## gaseous Mo(NH3)⁻, sextet, anion of: amminemolybdenum
B2GP-PLYP-D3(BJ)//ωB97X-D3(BJ) results
remark: the quartet is spin-contaminated, so the true gap may differ much; spin-contaminated; the ion is at best metastable
electronic energy of the quartet relative to the sextet: 0.50 eV

## gaseous Cr(OH)2⁻, sextet, anion of: dihydroxochromium
PBE0-D3(BJ)//ωB97X-D3(BJ) results
electronic energy of the quartet relative to the sextet: 0.43 eV

## gaseous FeF2(CO)⁺, sextet, cation of: carbonyldifluoroiron
PBE0-D3(BJ)//ωB97X-D3(BJ) results
electronic energy of the quartet relative to the sextet: 0.34 eV

## gaseous FeBr, name: iron monobromide
PBE0-D3(BJ)//ωB97X-D3(BJ) results
remark: a ground state's spin is unsure
electronic energy of the quartet relative to the sextet: 0.17 eV

## gaseous WF, name: tungsten monofluoride
B2GP-PLYP-D3(BJ)//ωB97X-D3(BJ) results
electronic energy of the quartet relative to the sextet: 0.35 eV

## gaseous CoS2, name: cobalt disulfide
ωB97M-V//ωB97X-D3(BJ) results
remark: the quartet is spin-contaminated, so the true gap may differ much; a ground state's spin is unsure
electronic energy of the quartet relative to the sextet: 0.03 eV

## gaseous FeO(OH), name: hydroxooxoiron
PBE0-D3(BJ)//ωB97X-D3(BJ) results
remark: the quartet is spin-contaminated, so the true gap may differ much; a ground state's spin is unsure
electronic energy of the quartet relative to the sextet: 0.17 eV

## gaseous FeOCl2⁻, sextet, anion of: dichlorooxoiron
ωB97M-V//ωB97X-D3(BJ) results
remark: the quartet is spin-contaminated, so the true gap may differ much
electronic energy of the quartet relative to the sextet: 0.25 eV

## gaseous MoCl(OMe)⁻, sextet, anion of: chloro(methoxo)molybdenum
r2SCAN-D4//ωB97X-D3(BJ) results
electronic energy of the quartet relative to the sextet: 0.68 eV

## gaseous MoF(OH)⁻, sextet, anion of: fluoro(hydroxo)molybdenum
r2SCAN-D4//ωB97X-D3(BJ) results
remark: a ground state's spin is unsure
electronic energy of the quartet relative to the sextet: 0.25 eV

## gaseous FeO2⁻, sextet, anion of: iron dioxide
B2GP-PLYP-D3(BJ)//ωB97X-D3(BJ) results
remark: a ground state's spin is unsure
electronic energy of the quartet relative to the sextet: 0.47 eV
electronic energy of the doublet relative to the sextet: 0.07 eV

## gaseous MoF2⁻, sextet, anion of: molybdenum difluoride
B2GP-PLYP-D3(BJ)//ωB97X-D3(BJ) results
remark: a ground state's spin is unsure
electronic energy of the quartet relative to the sextet: 0.28 eV